Calculated properties

Ce2Mn2Cu6Al9 in R-3m by r2SCAN => volume 16 Å³/atom
orthorhombic Rb₂HgTe₂ in Ibam, no. 72 by PBE => formation energy -0.8 eV/atom
zincblende CoO in F4̄3m, no. 216 by HSE06 => largest atomic moment 2.46 μB, magnetisation 0.00 T, lead of parallel spins over the best other order -89 meV per magnetic atom [experiment: CoO (NaCl type): ordered moment = 3.8 μB (for Co, low temperature, type 2 structure, moment 11.5 deg from [001], neutron diffraction)]
Sc2MgIn in Fm-3m by r2SCAN => volume 22 Å³/atom